Calculated properties

revPBE gives CsRbO₂ [Imm2] (remark: doubtful: it includes the strain energy of another functional's geometry) a ΔE_mix vs. Immm CsO and Immm RbO of 3.832 meV atom⁻¹.